First-principles data

Ge2Bi2S5 [P-3m1, No. 164]
functional: rVV10
elastic tensor component C33: 54.41 GPa
elastic tensor component C44: 25.86 GPa
Hill-averaged Poisson ratio: 0.242

CaLa3Te4 (calcium lanthanum telluride) [P6_3/mmc, No. 194]
functional: HSE
elastic tensor component C33: 76.46 GPa
elastic tensor component C44: 29.77 GPa
Hill-averaged Poisson ratio: 0.333

Ca3PClI2 [P4/mmm, No. 123]
functional: r²SCAN
elastic tensor component C33: 79.47 GPa
elastic tensor component C44: 16.18 GPa
Hill-averaged Poisson ratio: 0.233
polycrystalline longitudinal sound velocity: 4.538 km/s
aggregate shear-wave velocity VS: 2.679 km/s
Debye characteristic temperature from elastic data: 279.9 K

Ba2SrGaO (barium strontium gallium oxide) [P4/mmm, No. 123]
functional: GGA-PBEsol
elastic tensor component C33: 71.99 GPa
elastic tensor component C44: 23.37 GPa
Hill-averaged Poisson ratio: 0.260
polycrystalline longitudinal sound velocity: 3.644 km/s
aggregate shear-wave velocity VS: 2.076 km/s
Debye characteristic temperature from elastic data: 223.3 K

intermetallic ZrW2 [P6_3/mmc, No. 194]
functional: r²SCAN
elastic tensor component C33: 343.9 GPa
elastic tensor component C44: 72.62 GPa
Hill-averaged Poisson ratio: 0.325
polycrystalline longitudinal sound velocity: 4.969 km/s
aggregate shear-wave velocity VS: 2.532 km/s
Debye characteristic temperature from elastic data: 319.2 K

intermetallic ScMo2Al4 [I4/mmm, No. 139]
functional: r²SCAN
elastic tensor component C33: 326.5 GPa
elastic tensor component C44: 80.55 GPa
Hill-averaged Poisson ratio: 0.232
polycrystalline longitudinal sound velocity: 7.399 km/s
aggregate shear-wave velocity VS: 4.369 km/s
Debye characteristic temperature from elastic data: 566.1 K

intermetallic Sc2HfIr3 [P4/mmm, No. 123]
functional: GGA-PBEsol
elastic tensor component C33: 258.6 GPa
elastic tensor component C44: 85.45 GPa
Hill-averaged Poisson ratio: 0.320
polycrystalline longitudinal sound velocity: 4.493 km/s
aggregate shear-wave velocity VS: 2.312 km/s
Debye characteristic temperature from elastic data: 302.5 K

intermetallic Sc3NiAl5 [P-62m, No. 189]
functional: GGA-PBEsol
elastic tensor component C33: 152.0 GPa
elastic tensor component C44: 95.31 GPa
Hill-averaged Poisson ratio: 0.211
polycrystalline longitudinal sound velocity: 7.356 km/s
aggregate shear-wave velocity VS: 4.452 km/s
Debye characteristic temperature from elastic data: 566.5 K

intermetallic WMoCr [P3m1, No. 156]
functional: GGA-PBEsol
elastic tensor component C33: 445.9 GPa
elastic tensor component C44: 145.8 GPa
Hill-averaged Poisson ratio: 0.305
polycrystalline longitudinal sound velocity: 5.979 km/s
aggregate shear-wave velocity VS: 3.166 km/s
Debye characteristic temperature from elastic data: 435.8 K

intermetallic Sr5Mg4Zn [P4/mmm, No. 123]
functional: GGA-PBEsol
elastic tensor component C33: 30.61 GPa
elastic tensor component C44: 20.00 GPa
Hill-averaged Poisson ratio: 0.235
polycrystalline longitudinal sound velocity: 3.689 km/s
aggregate shear-wave velocity VS: 2.172 km/s
Debye characteristic temperature from elastic data: 221.7 K

SrNi2Zn3 [P6/mmm]
functional: GGA-PBEsol
elastic tensor component C33: 170.7 GPa
elastic tensor component C44: 51.68 GPa
Hill-averaged Poisson ratio: 0.295
polycrystalline longitudinal sound velocity: 4.658 km/s
aggregate shear-wave velocity VS: 2.513 km/s
Debye characteristic temperature from elastic data: 331.1 K

TiTa2Ru5Al2 [P4/mmm]
functional: HSE
elastic tensor component C33: 474.0 GPa
elastic tensor component C44: 118.8 GPa
Hill-averaged Poisson ratio: 0.258

Ag8Sb (silver antimonide) [I4/mmm, No. 139]
functional: GGA-PBEsol
elastic tensor component C33: 129.4 GPa
elastic tensor component C44: 42.63 GPa
Hill-averaged Poisson ratio: 0.388
polycrystalline longitudinal sound velocity: 3.734 km/s
aggregate shear-wave velocity VS: 1.596 km/s
Debye characteristic temperature from elastic data: 207.0 K

BaNi2Si (barium nickel silicide) [P6_3/mmc, No. 194]
functional: GGA-PBEsol
elastic tensor component C33: 120.5 GPa
elastic tensor component C44: 12.31 GPa
Hill-averaged Poisson ratio: 0.335
polycrystalline longitudinal sound velocity: 4.429 km/s
aggregate shear-wave velocity VS: 2.207 km/s
Debye characteristic temperature from elastic data: 275.4 K

intermetallic Hf5TaFe4 [P4/mmm, No. 123]
functional: GGA-PBEsol
elastic tensor component C33: 275.1 GPa
elastic tensor component C44: 71.84 GPa
Hill-averaged Poisson ratio: 0.309
polycrystalline longitudinal sound velocity: 4.545 km/s
aggregate shear-wave velocity VS: 2.388 km/s
Debye characteristic temperature from elastic data: 317.0 K

infinite-layer SrCuO2 [P4/mmm]
functional: N12
elastic tensor component C33: 175.7 GPa
elastic tensor component C44: 50.86 GPa
Hill-averaged Poisson ratio: 0.259
polycrystalline longitudinal sound velocity: 5.994 km/s
aggregate shear-wave velocity VS: 3.420 km/s
Debye characteristic temperature from elastic data: 481.1 K

intermetallic Ta3Cr [P4/mmm, No. 123]
functional: GGA-PBEsol
elastic tensor component C33: 286.7 GPa
elastic tensor component C44: 36.08 GPa
Hill-averaged Poisson ratio: 0.406
polycrystalline longitudinal sound velocity: 4.225 km/s
aggregate shear-wave velocity VS: 1.680 km/s
Debye characteristic temperature from elastic data: 224.7 K

intermetallic Y3Pd2Zn [P-3m1, No. 164]
functional: GGA-PBEsol
elastic tensor component C33: 135.8 GPa
elastic tensor component C44: 31.71 GPa
Hill-averaged Poisson ratio: 0.335
polycrystalline longitudinal sound velocity: 4.298 km/s
aggregate shear-wave velocity VS: 2.141 km/s
Debye characteristic temperature from elastic data: 258.8 K

intermetallic Au6AgSn8 [R-3, No. 148]
functional: GGA-PBEsol
elastic tensor component C33: 86.97 GPa
elastic tensor component C44: 6.69 GPa
Hill-averaged Poisson ratio: 0.463
polycrystalline longitudinal sound velocity: 2.784 km/s
aggregate shear-wave velocity VS: 0.734 km/s
Debye characteristic temperature from elastic data: 87.19 K

intermetallic Mg4YCu2 [R-3m, No. 166]
functional: GGA-PBEsol
elastic tensor component C33: 110.2 GPa
elastic tensor component C44: 22.94 GPa
Hill-averaged Poisson ratio: 0.275
polycrystalline longitudinal sound velocity: 4.970 km/s
aggregate shear-wave velocity VS: 2.768 km/s
Debye characteristic temperature from elastic data: 342.5 K

intermetallic Mg3La2Zn3 [R3m, No. 160]
functional: GGA-PBEsol
elastic tensor component C33: 104.1 GPa
elastic tensor component C44: 29.24 GPa
Hill-averaged Poisson ratio: 0.254
polycrystalline longitudinal sound velocity: 4.288 km/s
aggregate shear-wave velocity VS: 2.462 km/s
Debye characteristic temperature from elastic data: 289.6 K

Sr8Ca [I4/mmm]
functional: GGA-PBEsol
elastic tensor component C33: 16.16 GPa
elastic tensor component C44: 12.12 GPa
Hill-averaged Poisson ratio: 0.284
polycrystalline longitudinal sound velocity: 2.816 km/s
aggregate shear-wave velocity VS: 1.547 km/s
Debye characteristic temperature from elastic data: 138.9 K

In3P2As [P6_3mc, No. 186]
functional: GGA-PBEsol
elastic tensor component C33: 123.3 GPa
elastic tensor component C44: 24.52 GPa
Hill-averaged Poisson ratio: 0.294
Vickers hardness predicted by an empirical model: 4.516 GPa
polycrystalline longitudinal sound velocity: 4.500 km/s
aggregate shear-wave velocity VS: 2.430 km/s

WMoC (tungsten molybdenum carbide) [P-3m1, No. 164]
functional: GGA-PBEsol
elastic tensor component C33: 519.8 GPa
elastic tensor component C44: 145.7 GPa
Hill-averaged Poisson ratio: 0.284
polycrystalline longitudinal sound velocity: 6.274 km/s
aggregate shear-wave velocity VS: 3.445 km/s
Debye characteristic temperature from elastic data: 495.1 K